First-principles data

We ran DFT-r2SCAN on an O atom (bonded to 2 In and 2 Zn; 2.72 Å from the defect) at an O vacancy holding one H (charge +1; as H on metal; the missing O was bonded to 3 In and 1 Zn; nearest metals Zn at 1.9 Å, In at 2.0 Å, In at 2.4 Å, In at 2.4 Å and Ga at 3.5 Å) in non-crystalline InGaZnO4 (remark: not checked against measurements; a learned potential made the glass; without the cell's charged background, about 0.2 eV higher per unit of positive charge; with the core hole its sign may differ) and found that its initial-state O 1s core-level binding energy shift relative to the O average in the defect-free film is 0.76 eV and its initial-state O 1s core-level binding energy shift relative to the same atom in the defect-free structure is 0.46 eV.

We ran scalar-relativistic MP2 on a single gas-phase pair of neutral N and Na atoms (lowest electronic state obtained, classical binary collision, repulsive part of the potential only, energy in the centre-of-mass frame) (remark: not checked against measurements) and found that its diffusion cross section at 100 eV is 1.60 Å², its diffusion cross section at 300 eV is 0.829 Å², its diffusion cross section at 1000 eV is 0.350 Å² and its diffusion cross section at 3000 eV is 0.123 Å².

We ran r2SCAN-D4//ωB97X-D3(BJ) on the gas-phase ion-pair formation e⁻ + Hdmamp → CH2NMe2⁺ + (CH3)2COH⁻ + e⁻ (parent molecule: 1-dimethylamino-2-methyl-2-propanol) (remark: not checked against measurements) and found that its thermochemical threshold Eth(0 K) is 8.68 eV.

When the elementary step CH3N* → CH3* + N* at the Co/Si-terminated (100) surface of CoSi is calculated with harmonic transition-state theory on optB88-vdW//rev-vdW-DF2 (remark: the same calculation in rev-vdW-DF2 missed its lab check on barriers), the 200 °C forward rate constant, log10(k/s⁻¹) is -3.1, the 300 °C forward rate constant, log10(k/s⁻¹) is -0.3, the 400 °C forward rate constant, log10(k/s⁻¹) is 1.7 and the log10 of the reverse rate coefficient in s⁻¹ per surface site at 300 °C, for unit coverages of the reacting species is 2.2.

When N_O with added F near the a-Al2O3/a-InGaZnO4 interface (6.5 angstroms inside the InGaZnO4 (amorphous) from interface 1) is calculated with DFT-r2SCAN (remark: one site in one model; includes a wider rearrangement of the stack; its depth differs with its charge; not checked against measurements), the Eb(F) at constant q = +3 (vs. free F atom, Eb > 0 means bound) is 3.43 eV and the Eb(F) at constant q = +1 (vs. free F atom, Eb > 0 means bound) is 3.22 eV.

When gaseous ScCl3(C2H4) (name: trichloro(ethylene)scandium) is calculated with ωB97M-V//ωB97X-D3(BJ) (remark: not checked against measurements), the VIE is 11.17 eV, the adiabatic ionisation energy to the rearranged cation is 10.26 eV, the electron affinity at the fixed neutral geometry is 1.09 eV, the adiabatic electron affinity EA_ad is 1.94 eV and the E(neutral) − E(anion) at the anion's equilibrium geometry is 2.75 eV.

We ran DFT-PBEsol on P at the symmetric Σ9 (221)[1-10] tilt GB in Ir (fcc) (areal solute density 1.13 atoms/nm²) (remark: the same calculation in r2SCAN missed its lab check) and found that its energy change on moving the solute from its most stable bulk Ir site to the most stable segregation site (negative if bound) is -2.01 eV.

We ran DFT-HSE06 on an interstitial tantalum atom (Ta(i)) in 3R-moly disulfide (R3m) (remark: this charge state isn't settled) and found that its closest tantalum–sulfur distance, charge state -1 is 2.34 Å.

When an O vacancy with added N near the interface of amorphous HfO2 on amorphous InGaZn4O7 (2.7 Å into the amorphous InGaZn4O7 from interface 1) is calculated with DFT-HSE06 (remark: one site in one model; a metastable level; the glass itself may hold the carrier; this method missed its lab check), the +1/0 CTL referenced to the VBM of amorphous InGaZn4O7 is 1.50 eV.

When gaseous GaClI2 (name: chlorodiiodogallium) is calculated with ωB97M-V//ωB97X-D3(BJ) (remark: not checked against measurements; probably a little low, as the bonds to iodine come out too short), the electron affinity at the fixed neutral geometry is 0.78 eV and the E(neutral) − E(anion) at the anion's equilibrium geometry is 3.10 eV.

When one Cr atom on free-standing monolayer 1T-ZrS2 with two S vacancies, one in each face and as close as they can be (where it lands, in a periodic sheet of 46 atoms) is calculated with r2SCAN+rVV10 (remark: the spin state depends on the k-mesh), the HOMO level, with the atom-side vacuum level as zero is -5.04 eV and the LUMO energy relative to the vacuum level on the atom's side is -4.93 eV.

We ran HSE06 on r2SCAN geometries on a Ga atom (bonded to 4 O at 1.83 to 1.89 Å) in amorphous multicomponent oxide with In, Ga and Zn cations in a mole ratio of 2:2:1 (pristine structure from quench run 1) (remark: such values missed their lab check; a learned potential made the glass) and found that its C_Q(⁷¹Ga) is -7.8 MHz.

We ran a collision-limit estimate on PBE0-D3(BJ) with Lindemann falloff on the gas-phase reaction WCl6 → WCl5 + Cl (remark: not checked against measurements; spin-orbit coupling is treated only roughly) and found that its upper bound on the rate constant as log10(k/s⁻¹), 300 °C, 100 Pa N2 is -1.7.

We ran PBEsol on HSE06 geometries on oxygen incorporated on the nitrogen sublattice (ON) in aluminium nitride (charge 0, spin 1/2, about Cs symmetry, nucleus: Al with 4 N at 1.87 to 1.91 Å, 3.11 Å from the atom with the most spin, mean of 2 alike) (remark: this charge is never the stable one; the isotropic part lacks core polarization) and found that its a_iso(²⁷Al) is 34.0 MHz and its b(²⁷Al) = (A∥ − A_iso)/2 is 1.03 MHz.

We ran rev-vdW-DF2//r2SCAN+rVV10 on AlEt3 adsorbed on Ge(100)-(2×1), with one Cl on each dimer atom (adsorbed as the whole molecule, 0.78 per square nanometre) (remark: not checked against measurements; counts from the monomer, though the vapour can be largely dimers; at best metastable, as a reacted form is lower in r2SCAN+rVV10) and found that its adsorption energy, negative when adsorption is favourable is -0.51 eV.

When gaseous Ir(O)H (name: hydridooxoiridium) is calculated with ωB97M-V without VV10//ωB97X-D3(BJ), the magnitude of the dipole moment is 2.84 D.

When a Zn atom (bonded to 4 O; 3.76 Å from the defect) at an O vacancy (charge +2; the missing O was bonded to 1 Ga and 2 Zn; nearest metals Zn at 2.4 Å, Zn at 2.6 Å, Ga at 2.8 Å, Ga at 3.4 Å and Ga at 3.4 Å) in amorphous multicomponent oxide with In, Ga and Zn cations in a mole ratio of 1:3:2 is calculated with DFT-r2SCAN (remark: not checked against measurements; a learned potential made the glass; without the cell's charged background, about 0.2 eV higher per unit of positive charge; with the core hole its sign may differ), the initial-state Zn 1s core-level binding energy shift relative to the Zn average in the defect-free film is 0.10 eV and the initial-state Zn 1s core-level binding energy shift relative to the same atom in the defect-free structure is -0.06 eV.

When lithium incorporated on the gallium sublattice (LiGa) in beta-gallium sesquioxide (charge -2, on the Ga site with 6 O at 1.94 to 2.07 Å, atom: O with 2 Ga at 1.79 to 1.87 Å and 1 Li at 2.03 Å, 2.0 Å from the defect) is calculated with DFT-r2SCAN, the ground-state q_Bader(O) is -1.31 e and the defect-induced change in the Bader charge on oxygen is -0.01 e.

When ZrCl4 adsorbed on amorphous Al2O3 (F: 7.2 nm⁻²) (adsorbed as the whole molecule, 0.90 per square nanometre) is calculated with ωB97M-V//r2SCAN+rVV10 (remark: not checked against measurements; one small patch, and a learned potential made the glass; the surface is metastable, as it has a lower form; a bond of the surface opens), the adsorption energy, negative when adsorption is favourable is -1.76 eV.

We ran HSE06 on r2SCAN geometries on an O atom (bonded to 1 In and 2 Ga; 3.52 Å from the defect) at an O vacancy (charge +2; the missing O was bonded to 1 Ga and 3 Zn; nearest metals Zn at 2.2 Å, Zn at 2.4 Å, Ga at 2.7 Å, Zn at 2.9 Å and In at 3.5 Å) in amorphous multicomponent oxide with In, Ga and Zn cations in a mole ratio of 1:2:1 (remark: such values missed their lab check; a learned potential made the glass) and found that its ¹⁷O NMR quadrupolar coupling parameter C_Q is 4.84 MHz.

We ran r2SCAN+rVV10 on P42/nmc-phase ZrO2 with 12.5% La and 6.25% Ge cation substitution, compensated by vacancies on 3.12% of the O sites (fully relaxed, single Zr26La4Ge2O62 SQS) (remark: not checked against measurements; the tetragonal cell is distorted, and is tetragonal only on average) and found that its pseudocubic lattice parameter, shortest axis is 5.144 Å, its middle pseudocubic lattice parameter is 5.191 Å and its longest edge of the pseudocubic cell is 5.195 Å.

We ran DD-PBE0 on HSE06 geometries on N on O's site next to interstitial H in monoclinic ZrO2 (P21/c) (charge -1, spin 1/2, on the O site with 3 Zr at a mean 2.09 Å, about C1 symmetry, nucleus: Zr with 7 O at 2.03 to 2.28 Å, 3.35 Å from the atom with the most spin) (remark: this charge is never the stable one) and found that its integrated spin magnetization in the atom's Voronoi volume is 0.058 electrons.

When the fragmentation of adsorbed Ti(C2H5)Br3 into TiBr3 and C2H5 adspecies on Al-terminated Al3Ti(110) is calculated with RPBE//rev-vdW-DF2, the reaction barrier measured from the adsorbed reactant is 0.44 eV.

We ran optB88-vdW//rev-vdW-DF2 on the reaction RhF6(g) + (CH3)3CNH2(g) → Rh(s) + CH3CCH(g) + HCN(g) + 6 HF(g) (remark: this method missed its lab check, putting depositions too far uphill) and found that its ΔE_elec of reaction is -1.67 eV, its reaction free energy at 200 °C with each gas at 1 bar is -6.36 eV, its reaction free energy at 300 °C with each gas at 1 bar is -7.25 eV and its reaction free energy at 400 °C with each gas at 1 bar is -8.14 eV.

We ran RPBE//rev-vdW-DF2 on the elementary step CH3I* → CH3* + I* at the Al/Sc-terminated (111) surface of Al3Sc (remark: not checked against measurements) and found that its reaction energy relative to isolated adsorbed species, without coadsorbate interactions is -1.27 eV.

When Si-terminated fluorite CoSi2(111) under a thin melt-quenched Ru layer (layer of 30 atoms per nm², mean of 2 samples, cut with its top layer 0.77 Å above the next (Co) layer, 147 Å² surface cell) is calculated with r2SCAN + Boltzmann transport (remark: this method missed its lab check on pure metals; a learned potential made the layer; so thin a layer can crystallize, which makes the result depend on the cell), the 1 − p, with p the Fuchs specularity parameter (0 for specular reflection) is 0.699 and the resistivity increase due to surface scattering times film thickness, per surface, for thick films is 13.19 μΩ cm nm.

We ran optB88-vdW//rev-vdW-DF2 on Al(CH3CH(CH2)CH3)2(EtCp) adsorbed on Al-terminated RuAl(100) (remark: the same calculation in rev-vdW-DF2 missed its lab check on binding energies) and found that its harmonic-oscillator adsorption free energy at 10 Pa, 200 °C is -0.60 eV, its harmonic-oscillator adsorption free energy at 10 Pa, 300 °C is -0.27 eV and its harmonic-oscillator adsorption free energy at 10 Pa, 400 °C is 0.05 eV.

When Cu on Zn's site in Zn2SnO4 (P4122) (on the 4a site with 6 O neighbours at a mean 2.13 Å) is calculated with DFT-HSE06 (remark: this charge state isn't settled), the closest copper–oxygen distance, charge state +1 is 1.98 Å, the Cu off-site displacement, q = +1 is 0.09 Å, the closest copper–oxygen distance, charge state 0 is 2.01 Å and the Cu off-site displacement, q = 0 is 0.06 Å.

We ran PBEsol ΔSCF on r2SCAN+rVV10 geometries on a C atom (bonded to 2 H, N and C) of gaseous 1-dimethylamino-2-methyl-2-propanol (Hdmamp) (isolated molecule) and found that its C 1s core ionization energy (vacuum-level reference, calibrated using one measured peak) is 291.09 eV and its C 1s binding energy shift relative to C bonded to 4 H in gas-phase CH4 is 0.25 eV.

When Ni substituting for Mo at the (112)[1-10] symmetric tilt grain boundary in C11b MoSi2 (one solute atom per 0.82 nm²) is calculated with RPBE (remark: not checked against measurements), the ΔW_sep per solute atom (Rice-Wang), solute at the most stable site of either fracture surface, negative for embrittlement is -1.59 eV.

We ran B2GP-PLYP-D3(BJ)//ωB97X-D3(BJ) on gaseous GeCl3(NEt2) (name: trichloro(diethylamino)germane) (remark: not checked against measurements; the ion is at best metastable) and found that its adiabatic ionization energy (AIE) is 8.24 eV.

When a single gas-phase pair of neutral Al and K atoms (lowest electronic state found, unrestricted calculation) is calculated with scalar-relativistic r2SCAN, the twice the total spin projection (2S_z) at 1.3 Å is 2, the twice the total spin projection (2S_z) at 1.4 Å is 2, the twice the total spin projection (2S_z) at 1.5 Å is 2, the twice the total spin projection (2S_z) at 1.6 Å is 2, the twice the total spin projection (2S_z) at 1.8 Å is 2 and the twice the total spin projection (2S_z) at 2 Å is 2.